Simulation summary

Compound	Space group	System	Theory	Remark	Solute–vacancy binding enthalpy at 0 K (positive when the pair is bound) [eV]
N2TaTi	I4_1/amd	vacancy-assisted Sn migration, atomically ordered alloy, impurity substituting for nitrogen and paired with a vacant nitrogen site	PBEsol on r2SCAN geometries	not checked against measurements	1.15
RhSi (rhodium silicide)	Pnma	vacancy-assisted Cu migration, substitutional on the Rh site, paired with a Rh vacancy, b < a < c setting	optB86b-vdW on r2SCAN geometries	not checked against measurements	0.39
V2AlC (vanadium aluminum carbide)	P6_3/mmc	vacancy-assisted Fe migration, on the Al sublattice, in a pair with one Al vacancy	r²SCAN	not checked against measurements	-0.08
HfB2 (hafnium diboride)	P6/mmm	vacancy-assisted Al migration, on the Hf sublattice, in a pair with one Hf vacancy	PBEsol on r2SCAN geometries	not checked against measurements; may not be converged with the cell's size	-0.02
Al3Ru2	I4/mmm	vacancy-assisted Li migration, on the Al sublattice, in a pair with one Al vacancy	RPBE on r2SCAN geometries	not checked against measurements	-0.07
NbSi2 (niobium disilicide)	P6_222	vacancy-assisted Cu migration, on the Si sublattice, in a pair with one Si vacancy	PBEsol on r2SCAN geometries	not checked against measurements	-0.10
Ni2Si (dinickel silicide)	Pnma	vacancy-assisted Zr migration, substitutional on the Ni site, paired with a Ni vacancy, b < a < c setting	RPBE on r2SCAN geometries	not checked against measurements	0.37
HfN (hafnium nitride)	Fm-3m	vacancy-assisted Fe migration, on the Hf sublattice, in a pair with one Hf vacancy	RPBE on r2SCAN geometries	not checked against measurements	-0.01
AlIr	Pm-3m	vacancy-assisted Sb migration, on the Al sublattice, in a pair with one Al vacancy	RPBE on r2SCAN geometries	not checked against measurements; may not be converged with the cell's size	0.64
AlCTi2	P6_3/mmc	vacancy-assisted Sc migration, on the Al sublattice, in a pair with one Al vacancy	r²SCAN	not checked against measurements; a structure wasn't relaxed in its final electronic state	0.00
MoC	P-6m2	Ta migration by the vacancy mechanism, on Mo's site, paired with a vacancy of Mo	optB86b-vdW on r2SCAN geometries	not checked against measurements	0.21
WC	P-6m2	Pd migration by the vacancy mechanism, on W's site, paired with a vacancy of W	optB86b-vdW on r2SCAN geometries	not checked against measurements	0.87
RuTi	Pm-3m	vacancy-assisted Au migration, on the Ti sublattice, in a pair with one Ti vacancy	r²SCAN	not checked against measurements; may not be converged with the cell's size	-0.26
NbB2	P6/mmm	Al migration by the vacancy mechanism, on Nb's site, paired with a vacancy of Nb	r²SCAN	not checked against measurements; the ideal crystal is unstable in this method	0.05
IrSi	Pnma	Pd migration by the vacancy mechanism, on Si's site, paired with a vacancy of Si, axes b < a < c	r²SCAN	not checked against measurements	0.51
NbN (niobium nitride)	P-6m2	vacancy-assisted Ag migration, on the Nb sublattice, in a pair with one Nb vacancy	PBEsol on r2SCAN geometries	not checked against measurements	0.41
RuSi (ruthenium monosilicide)	Pm-3m	vacancy-assisted Zn migration, on the Ru sublattice, in a pair with one Ru vacancy	r²SCAN	not checked against measurements	0.21
PtAl2 (platinum dialuminide)	Fm-3m	vacancy-assisted Be migration, on the Al sublattice, in a pair with one Al vacancy	r²SCAN	not checked against measurements	0.01
Ti5Si3	P63/mcm	Hf migration by the vacancy mechanism, on Ti's site, paired with a vacancy of Ti	optB86b-vdW on r2SCAN geometries	not checked against measurements; a structure wasn't relaxed in its final electronic state	0.02
ZrSi2 (zirconium disilicide)	Cmcm	vacancy-assisted Bi migration, on Si's site, paired with a Si vacancy, axes c < a < b	optB86b-vdW on r2SCAN geometries	not checked against measurements	0.45
Mo2C	Pbcn	Y migration by the vacancy mechanism, on Mo's site, paired with a vacancy of Mo, axes a < c < b	r²SCAN	not checked against measurements	1.16
TaN	P-62m	Si migration by the vacancy mechanism, on Ta's site, paired with a vacancy of Ta	PBEsol on r2SCAN geometries	not checked against measurements; may not be converged with the cell's size	-0.04
Ta2C	P-3m1	Re migration by the vacancy mechanism, on Ta's site, paired with a vacancy of Ta	r²SCAN	not checked against measurements; a structure wasn't relaxed in its final electronic state	0.30
ZrC (zirconium carbide)	Fm-3m	vacancy-assisted Sb migration, on the C sublattice, in a pair with one C vacancy	optB86b-vdW on r2SCAN geometries	not checked against measurements	0.21